Task: estimate the r²SCAN result for V3IrN (Pm-3m) (remark: without LO-TO splitting).
Answer: highest Γ-point phonon frequency 721 1/cm

Task: estimate the r²SCAN result for Ni3O8 (No. 148).
Answer: net magnetization 0.36 Bohr magnetons per atom

Q: What does rVV10 give for Hf2Br5Cl (No. 38) (remark: without LO-TO splitting)?
A: The highest Γ-point phonon frequency is 277 1/cm.

Q: What does HSE06+D3(BJ) give for C6H4ClNO (No. 4) (at 1.5 GPa) (remark: doubtful)?
A: The m_h* (harmonic average over directions) is 7.338 m₀.